calcium acetylide in I4/mmm, substitutional nitrogen impurity at the carbon site by DD-RSH-CAM -> transition level ε(1+/0) measured from the VBM 3.85 eV, transition level ε(1+/0) measured down from the CBM 0.07 eV
wurtzite beryllia, defect pair of a substitutional lithium impurity at the beryllium site and a substitutional fluorine impurity at the oxygen site by DFT-r2SCAN -> transition level ε(1+/0) measured from the VBM -0.20 eV, transition level ε(0/2-) measured from the VBM 7.81 eV
CdIn4As4Se in R3m, As on Se's site by DFT-HSE06 -> transition level ε(0/1-) measured from the VBM 0.04 eV, transition level ε(0/1-) measured down from the CBM 0.39 eV
aluminum nitride, defect pair of a nitrogen vacancy and a substitutional gallium impurity at the aluminum site by PBE0 -> transition level ε(3+/2+) measured from the VBM 1.20 eV, transition level ε(2+/1+) measured from the VBM 1.21 eV, transition level ε(1+/0) measured from the VBM 4.45 eV, transition level ε(0/1-) measured from the VBM 4.88 eV, transition level ε(1-/2-) measured from the VBM 5.59 eV